First-principles data

Q: What does HSE give for the (010) facet of monoclinic AuCa2Pd [P2_1/m] (6.7 Å thick film)?
A: The work function is 3.2 eV.